formula	space group	theory	result	experiment
tetragonal bismuth(III) oxybromide	#129	r2SCAN meta-GGA	cohesive energy 3.37 eV per atom	-
6H-B NiBa3Sb2O9	-	r2SCAN+D4	spin moment of Ni 1.61 μB	-
KInSe2	C2/c	r2SCAN0	lattice constant a 11.501 Å; lattice constant b 11.502 Å; lattice constant c 15.625 Å; cell angle β 99.71 degrees	-
AlSb	F-43m	r2SCAN+rVV10	highest phonon at Γ with LO-TO splitting 337 cm⁻¹; LO phonon at Γ 337 cm⁻¹	zone-centre LO phonon 42.1 meV (single crystal, 300 K, p-type, infrared reflectivity)